Simulation summary

r2SCAN+rVV10 gives an unsupported (011) thin film of polar orthorhombic HfO<sub>2</sub> (space group Pmn21) with a thickness of 5 metal-atom layers (indexed on a 3.4 × 5.1 × 3.8 Å cell, with 4 H2O taken up on each face per 43 Å² cell, faces named by its polarization as cut) (remark: not checked against measurements) a total energy of the corresponding bulk phase relative to the bulk m-phase (P21/c) of 109.9 meV per cation. one-shot HSE06 on r2SCAN+rVV10 orbitals and geometries predicts that a substrate-free ZrO<sub>2</sub> film 2 cation layers thick, cut parallel to the (001) plane of the antipolar Pbca crystal (Miller indices referred to a 10.1 × 5.3 × 5.1 Å cell, clean surface) (remark: not checked against measurements) has a total energy of the corresponding bulk phase relative to the bulk m-phase (P21/c) of 54.5 meV per cation. r2SCAN+rVV10 gives a vacuum-separated Hf<sub>0.5</sub>Zr<sub>0.5</sub>O<sub>2</sub> (001) slab containing 3 cation planes and constructed from the non-centrosymmetric orthorhombic structure (space group Pca2_1) (polar c axis, layer-by-layer Hf/Zr ordering, no adsorbates) (remark: not checked against measurements) a total energy of the corresponding bulk phase relative to the bulk m-phase (P21/c) of 39.3 meV per cation.